Computed values

* Tl3SbS3 (space group R3m), (01-12) surface: r²SCAN+rVV10 E$_{surf}$ 0.30 J/m²
* ScIn$_2$GaO$_6$(011) (space group Pna2$_1$, no. 33): DFT (r2SCAN) (remark: may be polar) E$_{surf}$ 1.30 J/m²
* matlockite-type neodymium oxide chloride: r²SCAN+rVV10 bulk elastic modulus 89 GPa
* Ag$_2$AlTe$_3$ (space group Cc, no. 9): DFT (r2SCAN) total magnetic moment per atom 0.00 μ_B/atom
* Y$_5$Ni$_2$Br$_2$ (space group I4/mcm, no. 140): DFT (r2SCAN) total magnetic moment per atom 0.00 μ_B/atom
* La$_3$AgSb$_2$Te$_2$ (space group I2$_1$2$_1$2$_1$, no. 24): r²SCAN+rVV10 bulk elastic modulus 55 GPa
* Y2CF2 (space group P-3m1): DFT (r2SCAN) density ρ 5.15 g/cc, energy above the convex hull of competing phases -105 meV per atom, cohesive energy per atom 6.23 eV per atom
* Mg$_{10}$Sb$_2$Te$_7$ (space group C2, no. 5): hybrid DFT (HSE06) calculated smallest direct band-gap energy E$_g$,dir 2.56 eV, calculated SOC-corrected band gap 2.42 eV
* Zr$_{14}$N$_{19}$ (space group C2/m, no. 12): DFT (r2SCAN) density ρ 5.80 g/cc, energy above the convex hull of competing phases 47 meV per atom, cohesive energy per atom 6.91 eV per atom, DOS at the Fermi level 0.07 per eV per atom
* orthorhombic lanthanum scandium oxide(100): DFT (r2SCAN) ionisation energy I at the semilocal level 6.20 eV, electron affinity (semilocal DFT) 1.70 eV
* α-gallium germanium telluride: hybrid DFT (HSE06) calculated smallest direct band-gap energy E$_g$,dir 0.91 eV
* Mg$_6$Zn$_5$In$_2$Sb$_2$O$_{18}$F$_2$(101) (space group I-4, no. 82): DFT (r2SCAN) (remark: may be polar) E$_{surf}$ 1.38 J/m²
* CdZnSeS (space group Pca2$_1$, no. 29): DFT (r2SCAN) ε$_∞$ (r2SCAN) 5.86
* Nb$_4$Se$_9$I$_4$ (space group P4/nmm, no. 129): r²SCAN+rVV10 maximum on-site magnetic moment 0.30 μB, magnetization 0.00 T, lowest energy among non-FM spin configurations, referenced to FM -2 meV per magnetic atom
* RbYTi$_2$O$_6$ (space group P4/mmm, no. 123): r²SCAN+rVV10 calculated bandgap 3.23 eV
* samarium dioxycarbonate (Sm$_2$O$_2$(CO$_3$)) (space group C2/c, no. 15): DFT (r2SCAN) (remark: 4f moments left out) total magnetic moment per atom 0.00 μ_B/atom